{"compound": "Fe3Pt", "space_group": "I4/mmm", "system": "(100) surface, 5.5 Å film", "method": "MEAM (force field)", "surface energy [J m⁻²]": 2.70}
{"compound": "CaFeCoC2", "space_group": "I-4m2", "system": "(100) surface, 5.1 Å film", "method": "DFT-LDA", "remark": "doubtful: it includes the strain energy of another functional's geometry", "surface energy [J m⁻²]": 2.61}
{"compound": "Sc6Rh5Ge", "space_group": "Immm", "system": "(001) surface, 13.7 Å film", "method": "PET-MAD-S 1.6 (machine-learned potential)", "surface energy [J m⁻²]": 1.77}
{"compound": "(0 0 1)-oriented MgGaAs surface", "space_group": "#5", "system": "15.0-Å-thick slab", "method": "rVV10", "remark": "doubtful: the cells may differ in a second way, such as a distortion that only some of them made, so their differences needn't come from the stated change", "surface energy [J m⁻²]": 0.43}
{"compound": "(1 1 0)-oriented Ba3Ga4Si2 surface", "space_group": "#12", "system": "8.1-Å-thick slab", "method": "HSE06 hybrid DFT", "remark": "doubtful: it includes the strain energy of another functional's geometry", "surface energy [J m⁻²]": 0.84}
{"compound": "(1 1 0)-oriented TiPtCuAl surface", "space_group": "#216", "system": "10.8-Å-thick slab", "method": "EAM (force field)", "surface energy [J m⁻²]": 1.54}
{"compound": "(11-20)-oriented Ni2CuIn2 surface", "space_group": "#156", "system": "6.3-Å-thick slab", "method": "DFT (PBEsol)", "surface energy [J m⁻²]": 1.25}
{"compound": "(0 0 1)-oriented Ti2TaSi6 surface", "space_group": "#21", "system": "6.5-Å-thick slab", "method": "DFT (PBEsol)", "surface energy [J m⁻²]": 2.23}
{"compound": "(1 0 1)-oriented SrRuGa surface", "space_group": "#129", "system": "15.1-Å-thick slab", "method": "DFT-LDA", "remark": "doubtful: it includes the strain energy of another functional's geometry", "surface energy [J m⁻²]": 1.15}
{"compound": "Pd4Au3Al", "space_group": "I4/mmm", "system": "(100) surface, 6.1 Å film", "method": "EAM (force field)", "surface energy [J m⁻²]": 1.30}
{"compound": "(11-20)-oriented Pt2NiAgAl6 surface", "space_group": "#156", "system": "6.3-Å-thick slab", "method": "r2SCAN meta-GGA", "surface energy [J m⁻²]": 1.45}
{"compound": "(1 1 0)-oriented Sr2P surface", "space_group": "#227", "system": "11.0-Å-thick slab", "method": "MACE-MPA-0 (machine-learned potential)", "surface energy [J m⁻²]": 0.57}
{"compound": "(0 1 0)-oriented InSn3Bi surface", "space_group": "#11", "system": "6.0-Å-thick slab", "method": "r2SCAN meta-GGA", "remark": "doubtful: it includes the strain energy of another functional's geometry", "surface energy [J m⁻²]": 0.33}
{"compound": "(1 1 0)-oriented RuZn4 surface", "space_group": "#87", "system": "17.7-Å-thick slab", "method": "BLYP", "remark": "doubtful: it includes the strain energy of another functional's geometry", "surface energy [J m⁻²]": 0.37}
{"compound": "(1 0 0)-oriented RbKPtTe2 surface", "space_group": "#44", "system": "8.0-Å-thick slab", "method": "vdW-DF2", "remark": "doubtful: it includes the strain energy of another functional's geometry", "surface energy [J m⁻²]": 0.62}
{"compound": "V3SiC", "space_group": "Pnma", "system": "(001) surface, 22.2 Å film", "method": "DFT (PBEsol)", "surface energy [J m⁻²]": 2.99}
{"compound": "(0 1 0)-oriented In2GaP2Sb surface", "space_group": "#44", "system": "18.8-Å-thick slab", "method": "DFT (PBEsol)", "surface energy [J m⁻²]": 0.70}
{"compound": "Mg4RhCu", "space_group": "I422", "system": "(100) surface, 9.5 Å film", "method": "WC", "remark": "doubtful: it includes the strain energy of another functional's geometry", "surface energy [J m⁻²]": 1.50}
{"compound": "(1 1 1)-oriented vacancy-ordered double perovskite cesium hafnium bromide surface", "space_group": "#225", "system": "18.7-Å-thick slab", "method": "r2SCAN meta-GGA", "surface energy [J m⁻²]": 0.08}
{"compound": "(0001)-oriented Co3Sn4 surface", "space_group": "#166", "system": "8.8-Å-thick slab", "method": "r²SCAN+rVV10", "surface energy [J m⁻²]": 0.97}
{"compound": "(11-20)-oriented PdPt2Sb2 surface", "space_group": "#166", "system": "8.0-Å-thick slab", "method": "MACE-MPA-0 (machine-learned potential)", "surface energy [J m⁻²]": 0.90}
{"compound": "(11-20)-oriented MgZnSSe surface", "space_group": "#160", "system": "6.0-Å-thick slab", "method": "r2SCAN meta-GGA", "surface energy [J m⁻²]": 0.58}
{"compound": "(0 1 0)-oriented AgSbSe surface", "space_group": "#62", "system": "8.6-Å-thick slab", "method": "r2SCAN meta-GGA", "surface energy [J m⁻²]": 0.35}
{"compound": "(1 1 0)-oriented Ti2TaGe surface", "space_group": "#123", "system": "9.4-Å-thick slab", "method": "DFT (PBEsol)", "surface energy [J m⁻²]": 1.99}
{"compound": "In3Ga2PAs4", "space_group": "Cm", "system": "(010) surface, 8.3 Å film", "method": "DFT-LDA", "remark": "doubtful: it includes the strain energy of another functional's geometry", "surface energy [J m⁻²]": 0.71}
{"compound": "rutile VO2", "space_group": "P42/mnm", "system": "(110) surface, 9.6 Å film", "method": "SevenNet-l3i5 (machine-learned potential)", "surface energy [J m⁻²]": 0.65}
{"compound": "(11-20)-oriented CoRhF6 surface", "space_group": "#148", "system": "12.4-Å-thick slab", "method": "DFT (PBEsol)", "surface energy [J m⁻²]": 0.82}
{"compound": "(1 1 0)-oriented V3Mo2Rh surface", "space_group": "#123", "system": "4.3-Å-thick slab", "method": "DFT-LDA", "remark": "doubtful: it includes the strain energy of another functional's geometry", "surface energy [J m⁻²]": 3.01}
{"compound": "(0 1 0)-oriented Li2CaBr4 surface", "space_group": "#12", "system": "8.5-Å-thick slab", "method": "HISS", "remark": "doubtful: it includes the strain energy of another functional's geometry", "surface energy [J m⁻²]": 0.26}
{"compound": "WN2", "space_group": "P6422", "system": "(11-20) surface, 12.6 Å film", "method": "r²SCAN+D3(BJ)", "surface energy [J m⁻²]": 2.82}
{"compound": "(11-20)-oriented KCuCl2 surface", "space_group": "#166", "system": "9.7-Å-thick slab", "method": "DFT (PBEsol)", "surface energy [J m⁻²]": 0.11}
{"compound": "Hf3Cu", "space_group": "P4/mmm", "system": "(110) surface, 6.6 Å film", "method": "rVV10", "remark": "doubtful: it includes the strain energy of another functional's geometry", "surface energy [J m⁻²]": 1.97}